Calculated properties

With r²SCAN+rVV10, we obtain for claudetite II (As2O3) a density of 4.11 g/cm³, an energy above competing phases of 7 meV/atom and a cohesive energy of 4.23 eV/atom. When it is measured, the density is 4020 kg/m³ (monoclinic (claudetite II)) and the cohesive energy is 4.1007 eV per atom (claudetite, 0 K).